Calculated properties

amorphous Ru₅₀Ti₅₀ with one Ti atom replaced by Na, mean over sites by DFT-r2SCAN (remark: not checked against measurements; a learned potential made the glass; only 1 site gave a value) → E_sub (vs. bulk Na and bulk Ti) 3.28 eV
amorphous 2:1:2 indium-gallium-zinc oxide, Ga atom (neighbours O at 1.79, 1.82, 1.84 and 1.90 Å; nearest metal In at 2.83 Å; 2.52 Å from the defect) at an O vacancy (charge +2; the missing O was bonded to 2 In, 1 Ga and 1 Zn; nearest metals Zn at 2.0 Å, Ga at 2.5 Å, In at 2.6 Å, In at 2.7 Å and Ga at 2.8 Å) by DFT-r2SCAN (remark: not checked against measurements; a learned potential made the glass; without the cell's charged background, about 0.2 eV higher per unit of positive charge; with the core hole its sign may differ) → initial-state Ga 1s core-level binding energy shift relative to the Ga average in the defect-free film 0.21 eV, initial-state ΔBE(Ga 1s) vs. the same atom without the defect 0.50 eV
Ru in P6₃/mmc, complex of an interstitial O atom and a substitutional S_Ru defect, 96-site supercell, 2.07 Å apart, sharing no host neighbours, O beside 3 Ru by DFT-r2SCAN → change in relaxation volume upon pair formation -1.8 Å3, maximum host-atom displacement 0.18 Å, partial charge on oxygen from Bader analysis -0.90 e, shortest oxygen-ruthenium distance 1.90 Å, partial charge on sulfur from Bader analysis -0.31 e, shortest sulfur-ruthenium distance 2.18 Å
OZn, silver–vacancy complex (Ag_Zn–v_O), charge +2, spin 1/2, about Cs symmetry, nucleus: O with 3 Zn at 1.94 to 2.00 Å and 1 Ag at 2.04 Å, 2.04 Å from the atom with the most spin, mean of 2 alike by DFT-HSE06 → ¹⁷O isotropic hyperfine coupling constant -18.4 MHz, electron–nuclear dipolar coupling constant T for ¹⁷O (A∥ = A_iso + 2T) -22.9 MHz, oxygen-17 quadrupole coupling constant (QCC) -2.26 MHz, nuclear quadrupole coupling asymmetry η 0.26, N↑ − N↓ in the atom's Voronoi cell 0.135 electrons, s-orbital spin population in the atom's PAW sphere 0.003 electrons
gaseous VH(NHMe)3, name: hydridotris(methylamido)vanadium by ωB97M-V//ωB97X-D3(BJ) (remark: not checked against measurements) → adiabatic electron affinity 1.02 eV, vertical electron detachment energy of the anion 1.61 eV
hydroxyl-terminated hexagonal La₂O₃(0001) with a surface OH density of 10.0 nm⁻², band of the O-H stretch of hydrogen-bonded OH bonded to Hf and two La (one mode per cell) at the reacting site before the step O-HfCl3* + H2O → O-HfCl2(OH)* + HCl (earlier: HfCl4 binds at O-H and loses Cl as HCl), 1.2 nm² cell by rev-vdW-DF2 (remark: not checked against measurements; one of several forms of this termination) → IR intensity per cell from the dynamic dipole normal to the surface 0.3 km/mol
fluorinated α-Al2O3(0001), with 10.2 F per nm², ligand transfer F* + SiHCl(CH3)2 → H* + SiFCl(CH3)2, which hands H to a top Al atom (originally bonded to 2 O and 2 F), 1.37 nm² cell by HSE06-D3(BJ)//r2SCAN+rVV10 (remark: r2SCAN+rVV10 missed its lab check on barriers; a more strongly bound state lies off this path; the starting site has a lower form) → overall activation barrier including product desorption (maximum energy increase from any state to a subsequent one) 0.82 eV
diamond (C), substitutional molybdenum atom (Mo_C), charge +2, Mo relaxed off the site, no free-carrier scattering by HSE06 (partly with r2SCAN force constants) + T-matrix and Boltzmann transport (remark: the same calculation in r2SCAN missed its lab check on dopants that give free carriers; from a small supercell, whose images affect the defect strongly) → defect concentration at which κ_latt(300 K) is 10% below its defect-free value 8.3e+17 cm^-3, defect concentration at which κ_latt(300 K) is 50% below its defect-free value 1.2e+19 cm^-3
AlSb in F-43m, interstitial Zn, neutral, 1e20 defects/cm³ by r2SCAN + T-matrix and Boltzmann transport (remark: this method missed its lab check) → mean defect-induced phonon scattering rate at 0.5 THz 0.11 ns⁻¹, mean defect-induced phonon scattering rate at 1 THz 3.7 ns⁻¹, mean defect-induced phonon scattering rate at 1.5 THz 120 ns⁻¹, mean defect-induced phonon scattering rate at 2 THz 67 ns⁻¹, mean defect-induced phonon scattering rate at 3 THz 31 ns⁻¹
amorphous In-Ga-O with In:Ga = 2:1, In atom (bonded to 6 O; 3.76 Å from the defect) at an O vacancy (charge +2; the missing O was bonded to 1 In and 2 Ga; nearest metals Ga at 2.1 Å, In at 2.2 Å, Ga at 2.6 Å, Ga at 2.8 Å and In at 3.6 Å) by DFT-r2SCAN (remark: not checked against measurements; a learned potential made the glass; includes a lasting rearrangement of the glass; without the cell's charged background, about 0.2 eV higher per unit of positive charge; with the core hole its sign may differ) → initial-state In 1s core-level binding energy shift relative to the In average in the defect-free film -0.21 eV, initial-state ΔBE(In 1s) vs. the same atom without the defect -0.15 eV
gas-phase dissociative ionization e⁻ + BMe2(tBu) → BMe2⁺ + tBu + 2 e⁻ by PBE0-D3(BJ)//ωB97X-D3(BJ) (remark: not checked against measurements) → thermochemical threshold Eth(0 K) 9.81 eV
Si₂W in I4/mmm, self-supporting film (orientation (110), thickness 1.14 nm), 5 atomic layers, with 5.6 O atoms/nm² adsorbed in an ordered layer on the top face, 300 K, current along [1-10] by PBEsol on rescaled r2SCAN geometries (remark: not checked against measurements) → width-normalized ballistic conductance 5.83 G₀/nm, ballistic conductance per unit cross-sectional area 0.398 ×10¹⁵ S/m², ballistic conductance per unit area relative to bulk 2.89, bulk-normalized conductivity (CRTA, same τ as bulk) 1.19, ballistic conductance relative to the clean film along the same crystal direction 0.840
isolated Re adatom on W(100) by transition-state theory on r2SCAN+rVV10 (remark: this method missed its lab check on barriers; the slab's magnetism may be an artefact) → jump rate per path in the next-easiest direction after the easiest at 25 °C 6.5e-29 s⁻¹, jump rate per path in the next-easiest direction after the easiest at 100 °C 9.6e-21 s⁻¹, jump rate per path in the next-easiest direction after the easiest at 250 °C 2e-11 s⁻¹, jump rate per path in the next-easiest direction after the easiest at 400 °C 2.9e-06 s⁻¹
glassy SnO₂, one triplet O2 molecule, at one cell's lowest site, centred 1.28 Å from the nearest atom of the undisturbed glass, closest contact O to O 2.34 Å by rev-vdW-DF2 on r2SCAN+rVV10 geometries (remark: not checked against measurements; a learned potential made the glass; bonds of the glass change; the search can miss sites where the gas takes an electron or reacts) → solution energy (relative to the free gas, negative if bound) 1.38 eV
Si₃₂C₁₆O₄₈H₃₂ supercell representing OSG (SiCOH) with one CH₂ bridge per three oxygen bridges, reaction Si-C + CH3OH → Si-OCH3 + H-C of one molecule with one Si-C bond, mean over 3 typical bonds by r2SCAN+rVV10 (remark: this method missed its lab check on reaction energies; the glass is a bond-switching model) → reaction energy ΔE referenced to the isolated molecule and the bare glass, negative if favorable -0.31 eV
near-interface Ge dangling bond (Ge_3 back-bonds) with added OH, GeO₂ on Ge(001), 1.4 Å into the Ge from interface 2 by HISS (remark: one site in one model; the site was built around H, so may be tight; a lower structure may be missing; the passivant also bonds to other atoms; its depth differs with its charge; not checked against measurements) → passivation reaction energy (negative if exothermic) exchanging atoms with O₂ molecules and H₂ molecules at a Fermi level at mid-gap of Ge -2.91 eV, reaction energy for passivation by H₂O with release of 1/2 H₂ (EF at Ge mid-gap, negative = exothermic) -0.15 eV
H diffusion along the Σ11 (113)[11̄0] symmetric tilt grain boundary in fcc Ir by DFT-PBEsol (remark: the same calculation in r2SCAN missed its lab check) → energy difference between substitutional H and the most stable state of H there 1.08 eV, interstitial H energy relative to the most stable H site there 0.00 eV
O₂Si, primary Si recoil, α-quartz structure, bonded to 4 O, 180-atom cell at 0 K, kicked along [-0.41 0.18 0.24 -1], 51° from pointing at a bonded neighbour, on a line that passes 1.2 Å from the O atom 1.1 Å ahead, one trajectory after a recoil of 32.6 eV by r2SCAN molecular dynamics → PKA displacement at t = 413.59 fs 2.88 Å
fluorinated MgO(111), with 13.1 bridging F per nm², after adsorbing 4.4 HF per nm², 0.92 nm² cell by r2SCAN+rVV10 (remark: a rebuilt layer, which a real surface needn't reach) → ⟨q_Bader⟩ before modification, surface Mg sites taking up 1 added F 1.75 e, average Bader charge on surface Mg atoms with 1 added F, after surface modification 1.75 e, mean bond length before surface modification of the Mg–F and Mg–O backbonds that stay unbroken (surface Mg that binds 1 of the added F atoms) 2.078 Å, modified-surface average length of uncleaved back bonds to fluorine and oxygen, for surface magnesium bound to 1 of the introduced fluorine atoms 2.066 Å
clean InAs(110) slab, W atom (in F5W; bonded to 5 F, and to As of the surface) of the adsorbed product of the step WF6 → WF5* + F*, coverage 0.64 per nm² by HSE06 ΔSCF on r2SCAN+rVV10 geometries (remark: not checked against measurements; the product may have lower forms; less sure, as electrons probably drifted into a level that the hole pulls down; less sure for a transition metal in a compound) → W 4f7/2 CLS relative to W coordinated to 6 F in an isolated WF₆ molecule -6.02 eV
wurtzite AlN in P63mc, Mg on Al's site next to a vacancy of Al, net spin 2 μB at charge +2 and 1 μB at charge +1, in a metastable form at charge +1 by HISS (remark: the same atoms are lower as another defect; one charge is never the lowest (negative U); this method missed its lab check) → charge-state transition level (1+/2+) referenced to the VBM 1.36 eV, charge-state transition level (1+/2+) under the CBM 5.26 eV
monoclinic HfO2 in P21/c, Al on Hf's site next to interstitial Cu, charge -1, spin 1/2, about C1 symmetry, nucleus: Cu with 2 O at 1.92 to 1.95 Å, 1 Al at 2.53 Å and 3 Hf at 2.60 to 2.84 Å, part of the defect and with the most spin by DFT-HSE06 (remark: not checked against measurements; this charge is never the stable one) → nuclear quadrupole coupling constant e²qQ/h of ⁶³Cu -47.2 MHz, nuclear quadrupole coupling asymmetry η 0.75
SiTi in Pnma, freestanding NW (wire axis ∥ [001], D = 0.82 nm), 18 atoms per repeat, as Ti9Si9 by DFT-r2SCAN (remark: magnetic here, unlike the bulk, perhaps spuriously; another spin state competes; another spin state is nearly tied, and may conduct very differently; a lower magnetic state may have been missed) → minimum local magnetic moment (negative if antiparallel to the largest) -0.32 Bohr magnetons, Σμ_i over all atoms in the 18-atom cell 0.29 Bohr magnetons
Ge₃N₄ in P6₃/m, β-Si3N4-type structure, in shear on (01-10) along [0001], other stresses relaxed by RPBE (remark: the same calculation in r2SCAN missed its lab check) → ideal shear strength (first maximum of the true stress) 11.2 GPa